Task: estimate the PBEsol result for Al incorporated on the Cd sublattice (site 1 of 5) in Cd5ZnSe6 (cadmium zinc selenide) (space group P1) (sublattice concentration 1/10).
Answer: ΔE_sub 0.40 eV